First-principles data

Task: estimate the r2SCAN+rVV10 result for Cl7 In3 Te1 (Cm).
Answer: shortest In–Cl distance 2.54 Å and shortest In–Te distance 2.80 Å

Q: What does r²SCAN give for O6 Sn1 Ta2 (C2/m)?
A: The shortest Ta–O distance is 1.83 Å and the shortest Sn–O distance is 2.47 Å.

Q: What does r²SCAN give for Cu4ZnIn (F-43m)?
A: The minimum Cu–Cu interatomic distance is 2.43 Å, the shortest Cu–In distance is 2.86 Å and the shortest Cu–Zn distance is 2.86 Å.

Q: What does r2SCAN+rVV10 give for LiPbVO4 (P21/m)?
A: The shortest V–O distance is 1.65 Å, the shortest Li–O distance is 1.90 Å and the shortest Pb–O distance is 2.31 Å.